formula; case; theory; remark; result
CoSi2(111) (bare, Si-Co-Si termination); "surface Co atom (bonded to 7 Si, and to O and Ru of the adsorbate; 0.7 Å below the adsorbate-free surface's top heavy atom) beside reacted RuO4 (split into O3Ru (on Co and Si) and O (on Co and Si)), coverage 0.91 per nm²"; PBEsol ΔSCF on r2SCAN+rVV10 geometries; "its lab check passed, but had no case like this; other products may be lower"; Co 2p3/2 core-level shift with respect to the substrate line -0.44 eV
bare Co(0001); "surface Co atom (bonded to 9 Co, and to O of the adsorbate; 0.1 Å above the adsorbate-free surface's top heavy atom) beside reacted WOCl4 (split into Cl3OW (on Co) and Cl (on Co)), coverage 1.19 per nm²"; r2SCAN ΔSCF on r2SCAN+rVV10 geometries; "its lab check passed, but had no case like this; other products may be lower; about the mean of a spin-split line"; "Co 2p3/2 core-level shift with respect to the substrate line -0.06 eV; Co 2p3/2 initial-state shift vs. the substrate line -0.04 eV; final-state relaxation term in BE(Co 2p3/2) − BE(substrate Co 2p3/2) -0.02 eV"